First-principles data

Au3BiS4 (I-42m, No. 121)
functional: mBEEF
density of states within about 0.2 eV of the Fermi level: 0.636 states/eV per atom

B2 TiRu
functional: MS0
density of states within about 0.2 eV of the Fermi level: 0.210 states/eV per atom
mean Fermi velocity: 6.857 10⁵ m/s

Ti4AsSiN2 (P-6m2, No. 187)
functional: r²SCAN+SOC
density of states within about 0.2 eV of the Fermi level: 0.447 states/eV per atom

Au2HgGeTe4 (I-42m, No. 121)
functional: r²SCAN+SOC
density of states within about 0.2 eV of the Fermi level: 0.110 states/eV per atom